optB88-vdW run on Sc4Pd2CuIn (space group R-3m, No. 166), neutral indium-on-palladium antisite (InPd), 32-site supercell finished: density of states within about 0.4 eV of the Fermi level = 0.787 states/eV per atom
DFT-HSE06 run on La4Au3Ag (space group Pm, No. 6), substitutional hafnium impurity at the lanthanum site (HfLa) (site 4 of 4), 1/16 substitution finished: substitution energy = 1.47 eV
DFT-HSE06 run on BaHfSe3 (space group Cmcm, No. 63) finished: calculated band gap = 1.00 eV
MS-B86bl run on Cu2MoCl6 (space group R-3), sheet, 2 layers finished: density of states within about 0.2 eV of the Fermi level = 0.512 states/eV per atom, spin polarisation near the Fermi level = 99.83 %, largest spin moment on one atom = 2.015 μB
PET-OMat-S (machine-learned potential) run on CaNi3CuAg (space group Amm2, No. 38) finished: energy of mixing from CaNi3Cu2 and CaNi3Ag2 in the P6/mmm structure = 17.12 meV/atom
DFT-PBEsol run on WCo8 (space group I4/mmm, No. 139), substitutional zinc impurity at the cobalt site (ZnCo) (next to 10 Co and 2 W), 1/24 substitution finished: substitution energy = 0.07 eV
DFT-r2SCAN run on La2Ir4ZnGe3 (space group P-4m2, No. 115), neutral iridium-site vacancy (VIr) (site 1 of 3), 30-site supercell finished: mean outward shift of the defect site's first shell of neighbours = -0.132 Å, largest shift of a host atom = 0.169 Å
PET-OMAD-S (machine-learned potential) run on Zr2Pd9Zn (space group P4/mmm, No. 123), substitutional tantalum impurity at the zirconium site (TaZr), 1/4 substitution finished: substitution energy = 1.12 eV
rVV10 run on ZrMoSeTe3 (space group P3m1, No. 156), neutral molybdenum-site vacancy (VMo), 24-site supercell, all Δμ = 0 relative to the elemental phases finished: formation energy = 2.57 eV
DFT-HSE06 run on RuSi4P4 (space group P1, No. 1), substitutional tin impurity at the silicon site (SnSi) (site 2 of 4), 1/16 substitution (remark: doubtful: it includes the strain energy of another functional's geometry) finished: substitution energy = 0.96 eV
MACE-MPA-0 (machine-learned potential) run on Zr2Ni4GaSb (space group P-3m1, No. 164), neutral antimony-site vacancy (VSb), 32-site supercell, all Δμ = 0 relative to the elemental phases finished: formation energy = 3.12 eV
rVV10 run on Ge2SbSe3 (space group P-1), Al substituting for Ge (3-fold site), 1 in 12 finished: density of states within about 0.4 eV of the Fermi level = 0.242 states/eV per atom
r²SCAN+D3(BJ) run on CaPd4Ga2Al (space group R-3m, No. 166), (10-10) facet, 3.7 Å slab (remark: doubtful) finished: density of states within about 0.2 eV of the Fermi level = 0.357 states/eV per atom
DFT-HSE06 run on half-Heusler TaCoSn (space group F-43m), (110) surface, 8.3 Å film finished: calculated band gap = 0.37 eV
MACE-MPA-0 (machine-learned potential) run on Co3Pt (space group I4/mmm, No. 139), (100) facet, 3.6 Å slab finished: surface energy = 2.28 J/m²
r²SCAN+D3(BJ) run on Cs2AsTe3 (space group P21/c, No. 14), neutral cesium-site vacancy (VCs) (7-fold site), 24-site supercell, all Δμ = 0 relative to the elemental phases finished: formation energy = 3.28 eV